First-principles data

Compound	Symmetry	System	Theory	Remark	Average volume per atom [Å^3/atom]
BaSr3Au2O4I2	#8	-	MACE-MPA-0 (machine-learned potential)	-	26.6
Co3CuAl2	P4mm	-	r2SCAN	doubtful	11.7
Mg2Zn2SSe3	P3m1	-	PET-OMAD-S (machine-learned potential)	-	23.3
Ba3Al2MoO9	P-3m1	at 6 GPa	PET-OMAD-S (machine-learned potential)	-	11.8